1. SrPd₃CuB in P6/mmm, In substituting for Pd (InPd), 1 in every 18 substituted: DFT (PBEsol) substitutional energy 1.37 eV
2. In₂Ga₂As₃Sb in Fmm2, Ge substituting for Sb (GeSb), 1 in every 4 substituted: PET-OMat-S+D3(BJ) (machine-learned potential) substitutional energy 0.43 eV
3. Ta₄MoSSe₉ in Cm, Bi substituting for Se (BiSe) (site 9 of 9), 1 in every 27 substituted: HSE06+D3(BJ) (remark: doubtful: this method may have relaxed the cell to another structure than the given one) substitutional energy 2.20 eV
4. PdTeI in P4₂/mmc, S substituting for Te (STe), 1 in every 8 substituted: WC (remark: doubtful: it includes the strain energy of another functional's geometry) substitutional energy 0.17 eV
5. La2IrGe3 in P6/mmm, Pd substituting for Ir, 1 in 4: PET-MAD-S 1.6 (machine-learned potential) substitutional energy -0.36 eV
6. TiIrCo2 in P4/mmm, Zr substituting for Ti, 1 in 8: PET-OMAD-S (machine-learned potential) substitutional energy 0.43 eV
7. CaCuBi in P6₃mc, Te substituting for Bi (TeBi), 1 in every 8 substituted: DFT (PBEsol) substitutional energy -0.31 eV
8. ordered Sn₀.₃₁₂₅Ge₀.₄₃₇₅Si₀.₂₅ in P3m1, Pb substituting for Sn (PbSn) (next to 3 Si and 1 Sn), 1 in every 15 substituted: PET-OMat-S (machine-learned potential) substitutional energy 0.59 eV